compound	space group	system	method	remark	result
LaSi2	No. 141	C at an interstitial site	PBEsol + defect scattering theory	not checked against measurements	Δρ_0,avg/c in the dilute limit 21.6 μΩ cm per at.%
Al2Lu	No. 227	Cl at an interstitial site	r2SCAN + defect scattering theory	not checked against measurements	residual resistivity increase per at.% of defects, dilute limit 33.0 μΩ cm per at.%